First-principles data

orthorhombic Ta₃N₅, H at the N position, on the 8f position with (x, y, z) = (0, 0.05, 0.12)
functional: HSE06
remark: further charges may be stable
charge-state transition level (2+/+) referenced to the VBM: 2.22 eV
charge-state transition level (2+/+) under the CBM: 0.01 eV
charge-state transition level (+/0) referenced to the VBM: 2.24 eV
charge-state transition level (+/0) under the CBM: 0.00 eV

In3AlN4 [Cm], In vacancy, site 2a at 0.24 0 0.91
functional: r2SCAN with HSE06 band edges
remark: further charges may be stable
charge-state transition level (3+/2+) referenced to the VBM: 0.43 eV
charge-state transition level (3+/2+) under the CBM: 0.98 eV
charge-state transition level (2+/+) referenced to the VBM: 0.72 eV
charge-state transition level (2+/+) under the CBM: 0.69 eV

Ta6CN2 [P-31m], (0001) surface, ending in half a plane of N over 3 Ta
functional: r²SCAN
N surface-atom displacement along the outward normal, referenced to the slab center: -0.32 Å

CuTe₂ [Pa3̄], (210) surface plane, terminated by half a layer of Te, with Cu, 2 Te and Cu beneath
functional: r²SCAN
average surface formation energy: 0.26 J/m^2
azimuthally averaged mean surface stress (tensile > 0): 0.8 N/m

ScAlN2 [Pmc21], interstitial N, in the growth that favours it most
functional: r2SCAN with HSE06 band edges
defect formation energy at mid-gap: 2.52 eV

K₃(SeO₄)F [I4/mcm], Cl at the O position
functional: r2SCAN with HSE06 band edges
unpaired-electron count n_unp at a net charge of +1: 0.00
unpaired-electron count n_unp at a net charge of 0: 1
unpaired-electron count n_unp at a net charge of -1: 0.00

double perovskite Ba₂ScSbO₆, vacant Ba site
functional: r2SCAN with HSE06 band edges
remark: further charges may be stable
unpaired-electron count n_unp at a net charge of -1: 1
unpaired-electron count n_unp at a net charge of -2: 0.00

PbAs₂O₆ [P3̄1m], C at the O position
functional: r2SCAN with HSE06 band edges
remark: further charges may be stable
zero-phonon energy for electron capture at a centre of charge +2: 2.13 eV
reorganisation energy λ for electron capture by a centre of charge +2: 1.63 eV
⟨ħω⟩ (e⁻ capture, initial q = +2): 102 meV
classical electron capture barrier ΔEb (initial charge +2): 0.04 eV

ordered Hg₀.₅Zn₀.₅S [Pmn2₁], Hg self-interstitial
functional: HSE06
remark: further charges may be stable
charge-state transition level (2+/0) referenced to the VBM: 1.42 eV
charge-state transition level (2+/0) under the CBM: 0.07 eV

NiInGaF6 [P312], (11-20) surface, ending in F over F and F
functional: r2SCAN+U
local moment on the nickel atoms nearest the surface: 1.70 μ_B

Nb₂Rh₂GaSb [I4̄2d], (001) surface plane, terminated by 2 Rh, with Nb₂GaSb beneath, from the bulk band edges
functional: r²SCAN
conduction band minimum below the vacuum level: 3.99 eV

Ta₄SiC₂ [Cmcm]
functional: r²SCAN
volume per atom: 13.4 Å^3/atom